## gas-phase reaction SiH3CH2CHCH2 → CH2CHCH2 + SiH3
a collision-limit estimate on r2SCAN-D4//PBE0-D3(BJ) with Lindemann falloff results
remark: not checked against measurements
log10 of an upper bound on the rate constant in s⁻¹ (300 °C, in 100 Pa of N2): -6.1

## bixbyite In2O3, magnesium incorporated on the indium sublattice, charge 0, spin 1/2, on the In site with 6 O at a mean 2.19 Å, about C2 symmetry, nucleus: Mg with 6 O at 2.09 to 2.17 Å, part of the defect, 2.09 Å from the atom with the most spin
DD-PBE0 on HSE06 geometries results
remark: a lower, rearranged state exists; the isotropic part lacks core polarization
isotropic ²⁵Mg hyperfine coupling a: 4.63 MHz
axial ²⁵Mg hyperfine coupling b (A∥ = a + 2b): 0.15 MHz